Calculated properties

crystal  space group  case  method  remark  result
monoclinic HfO2  -  H interstitial defect adjacent to a N interstitial defect (H_i–N_i), spin magnetic moments of 1 and 0 μB in charge states -1 and -2, respectively, metastable in charge state -2  HISS  one charge is never the lowest (negative U); the same atoms are lower as another defect; such barriers missed their lab check, and real ones can be far lower  classical electron capture barrier at charge -1 from the configuration coordinate diagram 0.24 eV; Marcus activation energy for electron capture by the defect in charge state -1 0.28 eV
quartz (SiO2)  P3221  H interstitial defect (H_i), net magnetization 1 μB (q = 0), 0 μB (q = -1)  HISS  one charge is never the lowest (negative U); one vibration describes it poorly; such barriers missed their lab check, and real ones can be far lower  classical electron capture barrier at charge 0 from the configuration coordinate diagram 0.16 eV; Marcus activation energy for electron capture by the defect in charge state 0 0.04 eV; nonradiative hole capture barrier in the Marcus approximation, charge state -1 before capture 0.63 eV
CuAu-I ordered InGaAs2  P-4m2  Ir on Ga's site, net spin 1 μB at charge +1 and 2 μB at charge 0  DD-r2SCAN  the spin is unsure; from an extrapolated curve; such barriers missed their lab check, and real ones can be far lower  hole capture barrier E_b (classical, CCD, initial charge state q = 0) 0.18 eV
β-Ga2O3  C2/m  Tc substituting for Ga, 6-fold O-coordinated Ga site, mean distance 2.00 Å, total magnetic moment 3 μB for q = +1 and 2 μB for q = 0  DD-r2SCAN  such barriers missed their lab check, and real ones can be far lower  classical electron capture barrier at charge +1 from the configuration coordinate diagram 0.04 eV; Marcus activation energy for electron capture by the defect in charge state +1 0.04 eV
diamond cubic Si  Fd-3m  S on a lattice site adjacent to a C interstitial defect (S_Si–C_i), net magnetization 1 μB (q = +1), 0 μB (q = 0)  DD-r2SCAN  the same atoms are lower as another defect; from an extrapolated curve; such barriers missed their lab check, and real ones can be far lower  hole capture barrier E_b (classical, CCD, initial charge state q = 0) 0.01 eV
wurtzite GaN  P63mc  vacancy of N, net spin 1 μB at charge +2 and 0 μB at charge +1  r²SCAN  one charge is never the lowest (negative U); one charge would lose its carrier to a band; from an extrapolated curve; such barriers missed their lab check, and real ones can be far lower  classical electron capture barrier at charge +2 from the configuration coordinate diagram 0.81 eV; Marcus activation energy for electron capture by the defect in charge state +2 0.99 eV; nonradiative hole capture barrier in the Marcus approximation, charge state +1 before capture 0.26 eV
4H-SiC  -  Ag interstitial defect (Ag_i), spin magnetic moments of 1 and 0 μB in charge states 0 and -1, respectively, metastable in charge state 0  HSE06  one charge is never the lowest (negative U); such barriers missed their lab check, and real ones can be far lower  classical electron capture barrier at charge 0 from the configuration coordinate diagram 0.36 eV; Marcus activation energy for electron capture by the defect in charge state 0 0.25 eV; nonradiative hole capture barrier in the Marcus approximation, charge state -1 before capture 1.67 eV
zincblende SiGe  F-43m  Co incorporated on the Si sublattice (CoSi), alloy with ordered site occupancy, spin-only moment 2 μ_B at charge state -1, 3 μ_B at charge state -2  HSE06  such barriers missed their lab check, and real ones can be far lower  classical electron capture barrier at charge -1 from the configuration coordinate diagram 0.43 eV; Marcus activation energy for electron capture by the defect in charge state -1 0.51 eV
ZrHfO4  Pc  vacancy on the Zr sublattice (VZr), spin magnetic moments of 1 and 0 μB in charge states -3 and -4, respectively, metastable in charge state -4  HSE06  one charge is never the lowest (negative U); the carrier changes its orbital on the way; such barriers missed their lab check, and real ones can be far lower  classical electron capture barrier at charge -3 from the configuration coordinate diagram 0.71 eV; Marcus activation energy for electron capture by the defect in charge state -3 0.83 eV
ZnGaInO4  P2/m  Re incorporated on the Ga sublattice (ReGa), cation-ordered structure, total magnetic moment 1 μB for q = +3 and 2 μB for q = +2  HSE06  from an extrapolated curve; such barriers missed their lab check, and real ones can be far lower  hole capture barrier E_b (classical, CCD, initial charge state q = +2) 0.01 eV
alpha-Al2O3  R-3c  interstitial H, net spin 1 μB at charge 0 and 0 μB at charge -1  r²SCAN  one charge is never the lowest (negative U); such barriers missed their lab check, and real ones can be far lower  classical electron capture barrier at charge 0 from the configuration coordinate diagram 0.05 eV; Marcus activation energy for electron capture by the defect in charge state 0 0.04 eV; nonradiative hole capture barrier in the Marcus approximation, charge state -1 before capture 0.34 eV
β-Si3N4  -  Y incorporated on the Si sublattice (YSi), net magnetization 1 μB (q = 0), 0 μB (q = -1)  r²SCAN  from an extrapolated curve; such barriers missed their lab check, and real ones can be far lower  hole capture barrier E_b (classical, CCD, initial charge state q = -1) 0.05 eV; nonradiative hole capture barrier in the Marcus approximation, charge state -1 before capture 0.06 eV
c-In2O3  -  Bi incorporated on the In sublattice (BiIn), on In bonded to 6 O at 2.19 Å on average, magnetization 1 μB per cell at charge +1 and 0 μB per cell at charge 0  r²SCAN  such barriers missed their lab check, and real ones can be far lower  classical electron capture barrier at charge +1 from the configuration coordinate diagram 0.00 eV; Marcus activation energy for electron capture by the defect in charge state +1 0.00 eV
periclase (MgO)  -  S incorporated on the O sublattice (SO), net magnetization 0 μB (q = +2), 1 μB (q = +1)  r²SCAN  the spin is unsure; one charge would lose its carrier to a band; one vibration describes it poorly; such barriers missed their lab check, and real ones can be far lower  classical electron capture barrier at charge +2 from the configuration coordinate diagram 1.48 eV
monoclinic ZrO2  -  Si incorporated on the Zr sublattice (SiZr), spin magnetic moments of 0 and 1 μB in charge states 0 and -1, respectively, metastable in charge state 0  DD-r2SCAN  from an extrapolated curve; such barriers missed their lab check, and real ones can be far lower  classical electron capture barrier at charge 0 from the configuration coordinate diagram 0.16 eV; Marcus activation energy for electron capture by the defect in charge state 0 0.08 eV
alpha-Ge  -  Co on a lattice site (CoGe), net magnetization 1 μB (q = 0), 2 μB (q = -1)  r²SCAN  may be a broken-symmetry spin state; depends on the cell's size; the carrier changes its orbital on the way; from an extrapolated curve; such barriers missed their lab check, and real ones can be far lower  classical electron capture barrier at charge 0 from the configuration coordinate diagram 0.54 eV
zincblende GaAs  F-43m  Ni incorporated on the Ga sublattice (NiGa), net magnetization 3 μB (q = 0), 2 μB (q = -1)  HSE06  a real capture probably passes through an excited state; such barriers missed their lab check, and real ones can be far lower  hole capture barrier E_b (classical, CCD, initial charge state q = -1) 0.00 eV
HfSiO4  I41/amd  vacancy on the Hf sublattice (VHf), net magnetization 1 μB (q = +1), 0 μB (q = 0)  HISS  such barriers missed their lab check, and real ones can be far lower  hole capture barrier E_b (classical, CCD, initial charge state q = 0) 0.00 eV; nonradiative hole capture barrier in the Marcus approximation, charge state 0 before capture 0.00 eV
rutile TiO2  -  Ag incorporated on the Ti sublattice (AgTi), net magnetization 0 μB (q = +1), 1 μB (q = 0)  r²SCAN  the same atoms are lower as another defect; depends on the cell's size; the host also self-traps holes; such barriers missed their lab check, and real ones can be far lower  hole capture barrier E_b (classical, CCD, initial charge state q = 0) 0.07 eV; nonradiative hole capture barrier in the Marcus approximation, charge state 0 before capture 0.07 eV
wurtzite AlN  -  Ca incorporated on the Al sublattice (CaAl), net magnetization 1 μB (q = 0), 0 μB (q = -1)  HSE06  the carrier changes its orbital on the way; from an extrapolated curve; such barriers missed their lab check, and real ones can be far lower  hole capture barrier E_b (classical, CCD, initial charge state q = -1) 0.04 eV
zinc-blende InP  F-43m  Li on In's site, net spin 1 μB at charge -1 and 0 μB at charge -2  HSE06  such barriers missed their lab check, and real ones can be far lower  classical electron capture barrier at charge -1 from the configuration coordinate diagram 0.21 eV